DFT results

According to r²SCAN+rVV10, a (010) slab of CoCu₂Al (space group C2/m) (5.4-Å-thick slab) has a net magnetic moment μ of 0.40 μB per atom.

At the PBEsol+SOC level, CeIr2Sn2 (space group P4/nmm) shows a net magnetic moment μ of 0.12 μB per atom.

According to DFT-LDA, a film with its surfaces parallel to the (110) planes of Ru₂CoCuAl₄ (film thickness ~8 Å) has a net magnetic moment μ of 0.00 μB per atom.

At the HSE06 hybrid DFT level, a (100) slab of SrMnNiGe₂ (space group I-4m2) (8.3-Å-thick slab) shows a net magnetic moment μ of 0.65 μB per atom.

At the HSE06 hybrid DFT level, CeAgSi2 (space group Cmcm) shows a net magnetic moment μ of 0.25 μB per atom.

At the DFT (PBEsol) level, a (100) slab of SrCrNiP₂ (space group I-4m2) (3.8-Å-thick slab) shows a net magnetic moment μ of 0.41 μB per atom.

According to GAM, Fe₅Ag₃PtNi (space group Pmm2) has a net magnetic moment μ of 1.60 μB per atom.

At the DFT-LDA level, a two-dimensional crystal of NiS₆F₂ (space group C2/m) (1 monolayer) (remark: not the ground state) shows a net magnetic moment μ of 0.22 μB per atom.

According to r²SCAN+rVV10, MnRhCl₆ (space group C2) has a net magnetic moment μ of 0.50 μB per atom.

At the HSE06 hybrid DFT level, a (0001) slab of Fe₄CoGa₂ (space group R-3m) (17.4-Å-thick slab) shows a net magnetic moment μ of 1.80 μB per atom.

According to DFT (PBEsol), a (10-10) slab of Ti₃IrCo₂ (space group P-3m1) (3.7-Å-thick slab) has a net magnetic moment μ of 0.00 μB per atom.

At the DFT (PBEsol) level, Sc₂FeZnB (space group C2/m) shows a net magnetic moment μ of 0.05 μB per atom.

At the DFT (PBEsol) level, VCo₆Ge₆ (space group P6/mmm) shows a net magnetic moment μ of 0.09 μB per atom.

According to r2SCAN meta-GGA, Mn₃Co₃Si₂ (space group R3m) has a net magnetic moment μ of 1.75 μB per atom.

At the r2SCAN meta-GGA level, a film with its surfaces parallel to the (100) planes of ZrRu₂Si₂ (~8 Å thick, indexed on the ordered crystal's axes, outermost Ru replaced by Pd) shows a net magnetic moment μ of 0.09 μB per atom.

According to PBEsol+SOC, Ir₄Co (space group R-3m) has a net magnetic moment μ of 0.32 μB per atom.

According to DFT (PBEsol), a (100) slab of RhPtNi₂ (space group I-4m2) (7.3-Å-thick slab) has a net magnetic moment μ of 0.41 μB per atom.

At the r2SCAN meta-GGA level, a film with its surfaces parallel to the (0001) planes of Ba₂NiF₆ (≈9-Å-thick layer, indices in the ordered crystal's lattice basis) shows a net magnetic moment μ of 0.22 μB per atom.

At the rVV10 level, a two-dimensional crystal of CrTe₂I (space group C2/m) (1 monolayer) shows a net magnetic moment μ of 0.75 μB per atom.

At the DFT (PBEsol) level, a (100) slab of NpOs₂Si₂ (space group I4/mmm) (4.1-Å-thick slab) shows a net magnetic moment μ of 0.42 μB per atom.

At the DFT (PBEsol) level, Fe₂Pt₃Ni₄ (space group C2/m) shows a net magnetic moment μ of 1.04 μB per atom.

At the TPSS level, Pt₂Co₄NiAl₇ (space group Pm) shows a net magnetic moment μ of 0.22 μB per atom.

According to DFT-LDA, Fe₃Ir (space group Pmmn) has a net magnetic moment μ of 0.00 μB per atom.

At the HSE06 hybrid DFT level, a two-dimensional crystal of MnC₂O₆ (space group R-3) (2-layer) shows a net magnetic moment μ of 0.33 μB per atom.

According to r2SCAN meta-GGA, a (010) slab of Ti₂NbVO₈ (space group Imm2) (9.8-Å-thick slab) has a net magnetic moment μ of 0.17 μB per atom.

According to r2SCAN meta-GGA, Mn2VGeN (space group I4/mcm) (remark: doubtful) has a net magnetic moment μ of 1.07 μB per atom.

At the DFT (PBEsol) level, a (010) slab of orthorhombic barium vanadium sulfide (11.4-Å-thick slab) shows a net magnetic moment μ of 0.09 μB per atom.

At the EV93 level, Mn₁₀FeCoNi₈ (space group I4/m) shows a net magnetic moment μ of 2.26 μB per atom.

According to HSE03, Fe₂Pd₈Sb (space group C2/m) has a net magnetic moment μ of 0.77 μB per atom.

According to HSE06 hybrid DFT, CoPd₅ (space group Cmmm) has a net magnetic moment μ of 0.68 μB per atom.

At the r2SCAN meta-GGA level, a (001) slab of Pd₂Ni (space group C2/m) (11.6-Å-thick slab) shows a net magnetic moment μ of 0.53 μB per atom.

According to HSE06 hybrid DFT, ReMoAu10 (space group Imm2) has a net magnetic moment μ of 0.49 μB per atom.